{"compound": "FeP₄", "system": "thin (110)-oriented layer, about 9 Å thick", "method": "mBEEF", "electron affinity [eV]": 4.67}
{"compound": "hexagonal MoCo₆Al", "space_group": "P6̄m2, No. 187", "system": "manganese substituting for cobalt (site 2 of 2), 1 in 18", "method": "PBEsol", "energy of substitution [eV]": 0.07}
{"compound": "orthorhombic Ti₃VSi₂Ge₂", "space_group": "Pmmm, No. 47", "system": "neutral vanadium-on-titanium antisite (site 2 of 3), 32-atom cell, from the pure elements", "method": "mBEEF", "remark": "doubtful: it includes the strain energy of another functional's geometry", "ΔEf [eV]": 0.58}
{"compound": "trigonal SrVZnF₆", "space_group": "P312, No. 149", "method": "vdW-DF-cx", "net magnetic moment μ [μB per atom]": 0.33}
{"compound": "zircon-type HoPO₄ (110) surface", "system": "4.9 Å film", "method": "PBEsol", "electron affinity [eV]": 5.99}
{"compound": "tetragonal PtAl₈", "space_group": "I4/mmm, No. 139", "system": "neutral aluminum monovacancy (next to 11 Al and 1 Pt), 27-atom cell, Al-rich", "method": "HSE06", "remark": "doubtful: it includes the strain energy of another functional's geometry", "ΔEf [eV]": 0.76}
{"compound": "monoclinic In₂Ge₂O₇", "system": "calcium substituting for indium, 1 in 6", "method": "HSE06", "remark": "doubtful: it includes the strain energy of another functional's geometry", "energy of substitution [eV]": -0.96}
{"compound": "monoclinic ordered GeSe₀.₇₅Te₀.₂₅", "space_group": "P2₁/m, No. 11", "system": "2D sheet, 2 layers", "method": "GW (G0W0 from PBEsol)", "calculated min. direct gap [eV]": 1.589}
{"compound": "monoclinic ordered ZnS₀.₅Se₀.₅", "space_group": "Pm, No. 6", "system": "neutral zinc monovacancy (site 2 of 6), 24-atom cell, from the pure elements", "method": "HSE06", "remark": "doubtful: it includes the strain energy of another functional's geometry", "ΔEf [eV]": 4.91}
{"compound": "LiNi2Si", "space_group": "Fm-3m", "system": "Sb substituting for Si, 1 in 8", "method": "PBEsol", "DOS within ~0.4 eV of EF [states/eV per atom]": 0.551}
{"compound": "tetragonal Sc₂Ti₂Sn₂O", "space_group": "I4/mmm, No. 139", "system": "nitrogen substituting for oxygen, 1 in 5", "method": "HSE06", "remark": "doubtful: the cell isn't fully relaxed", "DOS within ~0.4 eV of EF [states/eV per atom]": 0.600}
{"compound": "tetragonal YScSb", "space_group": "P4/nmm, No. 129", "method": "PBEsol", "remark": "without LO-TO splitting", "highest Γ-point phonon frequency [cm-1]": 256}
{"compound": "trigonal CoCuAl₄", "space_group": "P3m1, No. 156", "system": "silicon substituting for aluminum (next to 9 Al and 3 Cu), 1 in 16", "method": "PBEsol+DMFT", "largest lasting magnetic moment of any d shell in the paramagnetic regime [μ_B]": 0.356, "largest instantaneous d-shell magnetic moment [μ_B]": 1.387}
{"compound": "tetragonal Sc₂VAsO₈", "space_group": "I4̄m2, No. 119", "method": "WC", "calculated band gap [eV]": 3.07}
{"compound": "monoclinic SnI₂O₆F₂", "space_group": "P2₁, No. 4", "system": "neutral iodine monovacancy (site 2 of 2), 44-atom cell", "method": "HSE06+SOC", "calculated gap between the highest occupied and lowest unoccupied levels [eV]": 3.221, "total spin moment per cell [μ_B]": 1, "largest atomic spin magnetic moment [μ_B]": 0.396, "maximum magnitude of the site-projected orbital moment [μ_B]": 0.001}
{"compound": "Pb4Se3Te", "space_group": "P21/m", "method": "r2SCAN", "enthalpy of formation [eV/atom]": -0.63}